4H-SiC [P63mc], vanadium (V, which isn't a vacancy) on Si's site, in its lowest form at each charge by DFT-r2SCAN (remark: its two charges lie on unlike sites or axes; not checked against measurements) → ε(+1/0) − Ev 0.96 eV, pressure coefficient of ε(+1/0) − EV 10 meV/GPa, pressure coefficient of the (+1/0) transition level relative to the conduction band, as depth below the CBM -8 meV/GPa
low quartz (SiO2), vacancy–vacancy complex (V_O–V_O), total magnetization (μB): 1 for q = +1, 0 for q = 0, metastable minimum for q = 0 by DD-r2SCAN (remark: one charge is never the lowest (negative U)) → ε(+1/0) − Ev 7.14 eV, donor ionization energy (+1/0) 3.44 eV
ordered Ga0.125Al0.875N [Cm, monoclinic], Au in an interstitial position (Au_i), alloy with ordered site occupancies by DD-RSH-CAM (remark: a lower state may be missing; not converged with the cell's size; spin-orbit coupling matters here, and is left out; less sure for a partly filled d or f shell; this method missed its lab check) → ε(+1/-1) − Ev 4.98 eV, Ec − ε(+1/-1) 1.01 eV
Si2CN4 [Aea2, orthorhombic], Sc-on-Si substitution (Sc_Si) by r2SCAN with HSE06 band edges + a polaron self-interaction correction (remark: less sure for a partly filled d or f shell; the host's gap may be too narrow; this method missed its lab check) → acceptor ionization energy (0/-1) 1.35 eV, Ec − ε(0/-1) 4.42 eV
diamond cubic Si [Fd-3m], Ge on Si's site next to interstitial Si, net spin 1 μB at charge +1 and 0 μB at charge 0, in a metastable form at charge 0 by DFT-HSE06 (remark: one charge is never the lowest (negative U); it has rearranged away from the named sites) → ε(+1/0) − Ev 0.75 eV, donor ionization energy (+1/0) 0.39 eV
zincite (ZnO), Se-on-O substitution (Se_O), lowest-energy configuration for each charge state by DFT-HSE06 (remark: one charge is only metastable; not checked against measurements) → ε(+1/0) − Ev 0.32 eV, pressure coefficient of ε(+1/0) − EV -9 meV/GPa, pressure coefficient of the (+1/0) transition level relative to the conduction band, as depth below the CBM 25 meV/GPa
cubic Y2O3 [Ia-3], vanadium (V, which isn't a vacancy) on Y's site, in its lowest form at each charge by DD-r2SCAN (remark: not checked against measurements) → acceptor ionization energy (0/-1) 4.73 eV, pressure coefficient of ε(0/-1) − EV 47 meV/GPa, pressure coefficient of the (0/-1) transition level relative to the conduction band, as depth below the CBM -18 meV/GPa
HfSiO4 [I41/amd, tetragonal], Sb-on-Hf substitution (Sb_Hf), spin-polarized, total moment 0 μB at charge state -3 and 1 μB at charge state -4 by DD-r2SCAN (remark: one charge is never the lowest (negative U)) → ε(-3/-4) − Ev 7.42 eV, Ec − ε(-3/-4) 1.16 eV
HfO2 (hafnium oxide) [Pca21, orthorhombic], In-on-Hf substitution (In_Hf), spin-polarized, total moment 2 μB at charge state +1 and 1 μB at charge state 0 by HISS (remark: the same atoms are lower as another defect; the host itself traps this carrier about as well; this method missed its lab check) → ε(+1/0) − Ev 1.00 eV, donor ionization energy (+1/0) 5.97 eV
C [Fd-3m, cubic], B in an interstitial position (B_i), total magnetization (μB): 0 for q = -1, 1 for q = -2, metastable minimum for q = -1 by DFT-HSE06 (remark: the same atoms are lower as another defect) → ε(-1/-2) − Ev 4.94 eV, Ec − ε(-1/-2) 0.36 eV
ordered In0.25Al0.75As [P-43m, cubic], Si in an interstitial position (Si_i), alloy with ordered site occupancies by DFT-HSE06 (remark: a lower state may be missing; this method missed its lab check) → ε(+2/0) − Ev 0.99 eV, Ec − ε(+2/0) 1.16 eV
alpha-Al2O3, La–vacancy complex (La_Al–V_O), spin-polarized, total moment 0 μB at charge state 0 and 1 μB at charge state -1 by DD-r2SCAN → acceptor ionization energy (0/-1) 8.05 eV, Ec − ε(0/-1) 2.10 eV
ordered In₀.₇₅Al₀.₂₅As [P-43m, cubic], Bi-for-Al substitution, ordered alloy by DD-RSH-CAM (remark: spin-orbit coupling matters here, and is left out) → ε(+2/+1) − Ev 0.31 eV, Ec − ε(+2/+1) 0.85 eV, ε(+1/0) − Ev 0.75 eV, donor ionization energy (+1/0) 0.40 eV
lone F adatom on free-standing phosphorene-like (puckered) monolayer GeSe by rev-vdW-DF2 (remark: a carrier spreads over the cell; one charge is never the lowest in HSE06 (negative U); its spin or shape changed in this method; such values missed their lab check) → ε(+1/0) − Ev -0.20 eV, donor ionization energy (+1/0) 1.38 eV, ε(+1/0) − E_vac -4.91 eV, acceptor ionization energy (0/-1) 0.34 eV, Ec − ε(0/-1) 0.85 eV, ε(0/-1) − E_vac -4.37 eV
ordered In0.125Al0.875N [Cm, monoclinic], Pd-on-Al substitution (Pd_Al), alloy with ordered site occupancy, 2a crystallographic site with 4 adjacent nitrogen atoms, 1.91 Å away on average by DFT-HSE06 (remark: less sure for a partly filled d or f shell; the host's gap may be too narrow) → ε(-2/-3) − Ev 4.12 eV, Ec − ε(-2/-3) 0.42 eV
cubic La2O3 [Ia-3, cubic], Pd-on-La substitution (Pd_La), Wyckoff 8a site, 6-fold coordinated by O, mean neighbour distance 2.45 Å by DD-RSH-CAM (remark: less sure for a partly filled d or f shell; r2SCAN misplaces the host's 4f levels; the carriers may be the host's own; a charge may not be stable; the host's gap may be too wide) → ε(+3/+1) − Ev 1.68 eV, Ec − ε(+3/+1) 4.54 eV
ordered AlSb0.125As0.875 [F-43m, cubic], Fe in an interstitial position (Fe_i), alloy with ordered site occupancies by DD-RSH-CAM (remark: a lower state may be missing; less sure for a partly filled d or f shell; this method missed its lab check) → ε(+2/+1) − Ev 0.78 eV, Ec − ε(+2/+1) 1.00 eV
tetragonal GeO2, Os-on-Ge substitution (Os_Ge), lowest-energy configuration for each charge state by DD-r2SCAN (remark: the spin is unsure; not checked against measurements) → ε(+1/0) − Ev 2.28 eV, pressure coefficient of ε(+1/0) − EV 0 meV/GPa, pressure coefficient of the (+1/0) transition level relative to the conduction band, as depth below the CBM 52 meV/GPa
ordered Ga0.875Al0.125As [F-43m, cubic], Sn-on-As substitution (Sn_As), ordered alloy, 16e site, 4 Ga neighbours at a mean 2.46 Å by DFT-HSE06 (remark: spin-orbit coupling matters here, and is left out; may be too deep; not checked against measurements) → acceptor ionization energy (0/-1) 0.42 eV, Ec − ε(0/-1) 1.07 eV
monoclinic ZrO2 [P21/c], Mg on Zr's site, net spin 1 μB at charge -1 and 0 μB at charge -2 by DFT-r2SCAN (remark: one charge is never the lowest (negative U); this method missed its lab check) → ε(-1/-2) − Ev 0.36 eV, Ec − ε(-1/-2) 3.79 eV
Al2SbAs [P-4m2], Se on Sb's site, an ordered alloy by DD-RSH-CAM + a hydrogenic model with r2SCAN's band mass (remark: spin-orbit coupling matters here, and is left out; this method missed its lab check) → ε(+1/0) − Ev 1.40 eV, donor ionization energy (+1/0) 0.02 eV
bixbyite Sc2O3, Re-on-Sc substitution (Re_Sc), Wyckoff 8a site, 6-fold coordinated by O, mean neighbour distance 2.12 Å by r2SCAN with HSE06 band edges (remark: spin-orbit coupling matters here, and is left out; less sure for a partly filled d or f shell; a charge may not be stable; the host's gap may be too narrow) → acceptor ionization energy (0/-1) 5.02 eV, Ec − ε(0/-1) 0.67 eV, ε(-1/-2) − Ev 5.13 eV, Ec − ε(-1/-2) 0.56 eV
luzonite Ga0.75Al0.25As [P-43m, cubic], Sr-on-Al substitution (Sr_Al), alloy with ordered site occupancies by G₀W₀@r2SCAN + r2SCAN relaxation energies (remark: a lower state may be missing; not converged with the cell's size; not checked against measurements) → acceptor ionization energy (0/-1) 0.47 eV
Mn interstitial in a-HfO2, averaged over the lowest-energy site in each cell by PBEsol on r2SCAN geometries (remark: not checked against measurements; a learned potential made the glass; an electronic state is unsure; charge or spin leaves the guest in some cells; this method may prefer other sites) → ε(+2/+1) − Ev 2.77 eV
ordered In0.25Al0.75P [P-43m, cubic], Cu-on-In substitution (Cu_In), alloy with ordered site occupancies by r2SCAN with HSE06 band edges (remark: less sure for a partly filled d or f shell; the host's gap may be too narrow; this method missed its lab check) → ε(+1/0) − Ev 0.20 eV, donor ionization energy (+1/0) 2.20 eV, acceptor ionization energy (0/-1) 0.82 eV, Ec − ε(0/-1) 1.58 eV, ε(-1/-2) − Ev 1.33 eV, Ec − ε(-1/-2) 1.07 eV
extra La atom in porous organosilicate dielectric (SiCOH) with 2 CH3 : 3 Si, averaged over the lowest-energy site in each cell by DD-PBE0 on r2SCAN geometries (remark: not checked against measurements; the glass is a bond-switching model) → ε(+2/+1) − Ev 4.76 eV, ε(+1/0) − Ev 7.69 eV
Dy2O3 (dysprosium oxide) [Ia-3, cubic], Ti in an interstitial position (Ti_i) by DFT-HSE06 (remark: a lower state may be missing; less sure for a partly filled d or f shell; the host's gap may be too narrow; this method missed its lab check) → ε(+4/+3) − Ev 2.44 eV, Ec − ε(+4/+3) 3.02 eV, ε(+3/+2) − Ev 2.92 eV, Ec − ε(+3/+2) 2.54 eV, ε(+2/+1) − Ev 4.07 eV, Ec − ε(+2/+1) 1.39 eV
ordered Hf0.5Zr0.5O2 [Pc, monoclinic], Si-on-Hf substitution (Si_Hf), total magnetization (μB): 0 for q = 0, 1 for q = -1, metastable minimum for q = -1 by DD-r2SCAN (remark: it has rearranged away from the named sites) → acceptor ionization energy (0/-1) 5.65 eV, Ec − ε(0/-1) 0.68 eV
wurtzite AlN [P63mc, hexagonal], Li–Si complex (Li_Al–Si_Al), lowest-energy configuration for each charge state by DD-r2SCAN (remark: the spin is unsure; not checked against measurements) → ε(+1/0) − Ev 1.18 eV, pressure coefficient of ε(+1/0) − EV -8 meV/GPa, pressure coefficient of the (+1/0) transition level relative to the conduction band, as depth below the CBM 52 meV/GPa
wurtzite GaN [P63mc, hexagonal], Be–vacancy complex (Be_Ga–V_N), spin-polarized, total moment 0 μB at charge state +2 and 1 μB at charge state +1 by HISS (remark: one charge is never the lowest (negative U); this method missed its lab check) → ε(+2/+1) − Ev 1.59 eV, Ec − ε(+2/+1) 2.47 eV
Ni adatom on freestanding monolayer β-antimonene by rev-vdW-DF2 (remark: such values missed their lab check) → acceptor ionization energy (0/-1) 1.48 eV, Ec − ε(0/-1) -0.26 eV, ε(0/-1) − E_vac -3.48 eV
ordered AlSb0.75As0.25 [P-43m, cubic], Si in an interstitial position (Si_i), alloy with ordered site occupancies by DFT-HSE06 (remark: a lower state may be missing; spin-orbit coupling matters here, and is left out; a charge may not be stable; this method missed its lab check) → ε(0/-2) − Ev 1.39 eV, Ec − ε(0/-2) 0.04 eV